RhGe63 (rhodium germanide) (P-43m) / DFT (r2SCAN) / formation energy from the elements: 0.01 eV per atom
Y2Ni2Ga (Immm) / DFT (r2SCAN) / formation energy from the elements: -0.55 eV per atom
Zn2GeSiN4 (Pmn21) / DFT (r2SCAN) / formation energy from the elements: -0.61 eV per atom
HfTe4 (hafnium telluride) (P4/mcc) / DFT (r2SCAN) / formation energy from the elements: -0.58 eV per atom
Al6Ge5 (R-3c) / r2SCANh / formation energy from the elements: 0.04 eV per atom
LaC2IO6 (C2/c) / r2SCAN+rVV10 / formation energy from the elements: -1.93 eV per atom
Y3Ga9Al2 intermetallic (Immm) / DFT (r2SCAN) / formation energy from the elements: -0.47 eV per atom
Ca2TcN3 (calcium technetium nitride) (C2/c) / DFT (r2SCAN) / formation energy from the elements: -0.89 eV per atom
NbWS4 (Pmmn) / r2SCAN+rVV10 / formation energy from the elements: -1.05 eV per atom
Rh3Pb2Sb (rhodium lead antimonide) (Cmcm) / DFT (r2SCAN) / formation energy from the elements: -0.30 eV per atom
Al4C2SeS (Pc) / DFT (r2SCAN) / formation energy from the elements: -0.65 eV per atom
SrAg2In (Pnma) / DFT (r2SCAN) / formation energy from the elements: -0.32 eV per atom
Li2GeTe3 (Cmc21) / r2SCAN+rVV10 / formation energy from the elements: -0.58 eV per atom
Co2Ir intermetallic (Cm) / DFT (r2SCAN) / formation energy from the elements: 0.02 eV per atom
Ca3RhSn3 intermetallic (C2/m) / DFT (r2SCAN) / formation energy from the elements: -0.75 eV per atom
TiRh3Zn2 (Cmmm) / DFT (r2SCAN) / formation energy from the elements: -0.74 eV per atom